| compound | symmetry | system | method | result |
|---|---|---|---|---|
| orthorhombic Zn5S2Se2Te | Imm2, No. 44 | (100) slab, film thickness 8.0 Å | HSE03 | calculated energy band gap 2.30 eV |
| CoAg | P-6m2 | (11-20) surface, 5.3 Å film | GGA-PBEsol | density of states N(E) averaged over approximately E_F ± 0.2 eV 1.030 states/eV per atom; spin polarization near E_F -66.68 %; maximum local spin moment 1.756 Bohr magnetons |
| rhombohedral ZrSn3S8 | R-3m, No. 166 | neutral V_S defect (next to 3 Sn), 24 atoms per supercell | GGA-PBE | average outward breathing displacement of the defect's nearest neighbours 0.061 Å; displacement d_max of the most displaced host atom 0.577 Å |
| MgScAlO4 | R3m | (11-20) surface, 6.5 Å film | GGA-PBEsol | average distance from each atom to its closest neighbor 1.887 Å; geometric slab thickness excluding atomic radii 5.250 Å; shortest interatomic contact 1.771 Å |